Computed values

Formula & Space group & Case & Method & Remark & Result \\
\hline
RuSnSi$_{2}$As$_{5}$ & No. 14 & - & r2SCAN+rVV10 & - & volume 21 Å³ per atom \\
FeRhGa2 & I4/mmm & - & DFT (r2SCAN) & - & volume 13 Å³ per atom \\
Fe$_{2}$HfSe$_{4}$ & No. 2 & - & r2SCAN+rVV10 & - & volume 23 Å³ per atom \\
copper divanadate & No. 2 & - & r2SCAN+U & - & magnetic moment 0.0 μB per atom \\
Cd$_{5}$Mn$_{2}$Fe$_{8}$Ga$_{6}$S$_{28}$ & No. 1 & - & hybrid DFT (HSE06) & - & computed band gap 2.1 eV \\
CrFeGe & No. 59 & - & DFT (r2SCAN) & - & largest atomic moment 2.49 μB; magnetisation 0.00 T; size of the spin polarisation at Fermi level 0.00 % \\
antimony arsenide & No. 166 & - & DFT (r2SCAN) & - & volume 27 Å³ per atom \\
LiBaBi & No. 194 & - & r2SCAN+rVV10 & - & volume 33 Å³ per atom \\
BaLaNbVO6 & R-3 & (0001) surface & DFT (r2SCAN) & may be polar & surface energy 1.4 J/m² \\
TiSn$_{2}$ & No. 139 & - & DFT (r2SCAN) & - & magnetic moment 0.0 μB per atom \\
Y$_{2}$Cu$_{3}$O$_{6}$ & No. 191 & - & r2SCAN+U & - & largest atomic moment 0.43 μB; magnetisation 0.00 T \\
Cs4(CN)Br3 & R3m & - & diffusion Monte Carlo on cohesion (with LDA's fixed nodes, against r2SCAN) & - & correction by diffusion Monte Carlo to the cohesive energy 0.09 eV per atom \\
Mn$_{5}$SiO$_{12}$($\bar{1}$ 1 1) slab & No. 2 & - & r2SCAN+U & - & surface energy 1.3 J/m² \\
PtZrIrS5 & P21/m & - & r2SCAN+rVV10 & - & magnetic moment 0.0 μB per atom \\
NiIn2Sb3 & P63/mmc & - & r2SCAN+rVV10 & - & volume 25 Å³ per atom \\
W6Co6Si & R-3m & - & DFT (r2SCAN) & - & computed band gap 0.0 eV \\